{"compound": "NbPt2Ge3", "space_group": "Pm", "method": "DFT (LDA)", "remark": "doubtful: it includes the strain energy of another functional's geometry", "formation energy per atom [eV/atom]": -0.4}
{"compound": "In2GaSb3", "space_group": "Cmc21", "method": "PET-MAD-S 1.6 (machine-learned potential)", "formation energy per atom [eV/atom]": -0.2}
{"compound": "Tl4O4Cl2IBr", "space_group": "Fmm2, orthorhombic", "method": "SevenNet-0+D3(BJ) (machine-learned potential)", "formation energy per atom [eV/atom]": -0.8}
{"compound": "SrCsCO3F", "space_group": "P-6m2, hexagonal", "method": "DFT-r2SCAN", "formation energy per atom [eV/atom]": -2.6}
{"compound": "RbCdIrBrCl5", "space_group": "P1", "method": "DFT-PBEsol", "formation energy per atom [eV/atom]": -1.1}
{"compound": "Pd2Rb4Se3S", "space_group": "Cm, monoclinic", "method": "DFT-r2SCAN", "formation energy per atom [eV/atom]": -1.1}
{"compound": "AlCuPt2", "space_group": "P4/mmm, tetragonal", "method": "DFT-r2SCAN", "formation energy per atom [eV/atom]": -0.8}
{"compound": "Al2Ga2P3Sb", "space_group": "C2, monoclinic", "method": "DFT-r2SCAN", "formation energy per atom [eV/atom]": -0.5}
{"compound": "Hf3Sn2SSe9", "space_group": "P3m1", "method": "r²SCAN+rVV10+SOC", "formation energy per atom [eV/atom]": -1.1}
{"compound": "BiAlCa2O6", "space_group": "I4/m, tetragonal", "method": "SCAN", "remark": "doubtful: it includes the strain energy of another functional's geometry", "formation energy per atom [eV/atom]": -2.5}
{"compound": "TaFeCSe2", "space_group": "P3m1, trigonal", "method": "RPA@r²SCAN", "formation energy per atom [eV/atom]": -0.4}
{"compound": "NiRuMo2", "space_group": "Pmmm, orthorhombic", "method": "DFT-HSE06", "formation energy per atom [eV/atom]": 0.1}